Nb2FePd in #123, Fe-site Ni, doped with 25% nickel by PBEsol+DMFT => largest lasting moment of a d shell in the paramagnet 0.562 μB, largest instantaneous moment of a d shell 1.840 μB
Ni9Al2Si in P4/mmm by PBEsol+DMFT => largest lasting moment of a d shell in the paramagnet 0.150 μB, largest instantaneous moment of a d shell 1.003 μB, mass enhancement of the quasiparticles 1.587
ScTaFe4 in #216, Ta-site Hf, on 1 of 4 sublattice sites by PBEsol+DMFT => largest lasting moment of a d shell in the paramagnet 0.942 μB, largest instantaneous moment of a d shell 2.026 μB
FeRh2Al3 in #123, (110) slab, film thickness 8.3 Å by PBEsol+DMFT => largest lasting moment of a d shell in the paramagnet 1.763 μB, largest instantaneous moment of a d shell 2.214 μB, mass enhancement of the quasiparticles 2.511
K2MnCl4Br2 in I4/mmm, (101) surface, 17.0 Å film by PBEsol+DMFT => largest lasting moment of a d shell in the paramagnet 3.301 μB, largest instantaneous moment of a d shell 3.508 μB
Ti4CSb2 in #139, (001) slab, film thickness 7.0 Å by PBEsol+DMFT => largest lasting moment of a d shell in the paramagnet 0.344 μB, largest instantaneous moment of a d shell 1.662 μB, mass enhancement of the quasiparticles 1.311
HfMo2Ga2 in #127 by PBEsol+DMFT => largest lasting moment of a d shell in the paramagnet 0.097 μB, largest instantaneous moment of a d shell 1.737 μB, mass enhancement of the quasiparticles 1.101
FeCo2Ga in Fm-3m, W substituting for Ga, 1 in 8 by PBEsol+DMFT => largest lasting moment of a d shell in the paramagnet 2.612 μB, largest instantaneous moment of a d shell 2.800 μB
Mn2Fe3Co6Ge in #71 by PBEsol+DMFT => largest lasting moment of a d shell in the paramagnet 3.391 μB, largest instantaneous moment of a d shell 3.586 μB
Fe2NiSn3 in #65 by PBEsol+DMFT => largest lasting moment of a d shell in the paramagnet 1.102 μB, largest instantaneous moment of a d shell 1.977 μB, mass enhancement of the quasiparticles 2.789
Ni3RhAg2Cu6 in #107 by PBEsol+DMFT => largest lasting moment of a d shell in the paramagnet 0.427 μB, largest instantaneous moment of a d shell 1.134 μB, mass enhancement of the quasiparticles 1.822
tetragonal Fe2B in I4/mcm by PBEsol+DMFT => largest lasting moment of a d shell in the paramagnet 1.070 μB, largest instantaneous moment of a d shell 2.022 μB
fcc Fe in #225, Cd at a substitutional site, on 1 of 27 sublattice sites by PBEsol+DMFT => largest lasting moment of a d shell in the paramagnet 1.767 μB, largest instantaneous moment of a d shell 2.406 μB
ZrTaCo4 in #216, Zr-site Y, on 1 of 4 sublattice sites by PBEsol+DMFT => largest lasting moment of a d shell in the paramagnet 0.302 μB, largest instantaneous moment of a d shell 1.505 μB
Heusler HfCo2Sn, Co-site Fe, on 1 of 16 sublattice sites by PBEsol+DMFT => largest lasting moment of a d shell in the paramagnet 0.835 μB, largest instantaneous moment of a d shell 1.814 μB
NiBi in #63 by PBEsol+DMFT => largest lasting moment of a d shell in the paramagnet 0.075 μB, largest instantaneous moment of a d shell 0.960 μB, mass enhancement of the quasiparticles 1.333
CrFe3Ir4 in #139, (100) slab, film thickness 3.7 Å by PBEsol+DMFT => largest lasting moment of a d shell in the paramagnet 2.345 μB, largest instantaneous moment of a d shell 2.663 μB
TaCo2Ni in #119, (100) slab, film thickness 5.4 Å by PBEsol+DMFT => largest lasting moment of a d shell in the paramagnet 1.101 μB, largest instantaneous moment of a d shell 1.694 μB, mass enhancement of the quasiparticles 2.216
La4Fe2AlGaC2 in #139 by PBEsol+DMFT => largest lasting moment of a d shell in the paramagnet 0.973 μB, largest instantaneous moment of a d shell 2.033 μB, mass enhancement of the quasiparticles 1.950
Nb2GaC MAX phase in P63/mmc by PBEsol+DMFT => largest lasting moment of a d shell in the paramagnet 0.098 μB, largest instantaneous moment of a d shell 1.692 μB
L12 VPd3, vanadium-site Bi, on 1 of 8 sublattice sites by PBEsol+DMFT (remark: not the ground state) => largest lasting moment of a d shell in the paramagnet 2.079 μB, largest instantaneous moment of a d shell 2.617 μB
L12 Ni3Fe by PBEsol+DMFT => largest lasting moment of a d shell in the paramagnet 2.563 μB, largest instantaneous moment of a d shell 2.774 μB
VNi3Se4 in #215, vanadium-site Ta, on 1 of 4 sublattice sites by PBEsol+DMFT => largest lasting moment of a d shell in the paramagnet 0.300 μB, largest instantaneous moment of a d shell 1.827 μB
Ti2VCN2 in #139 by PBEsol+DMFT => largest lasting moment of a d shell in the paramagnet 0.314 μB, largest instantaneous moment of a d shell 1.791 μB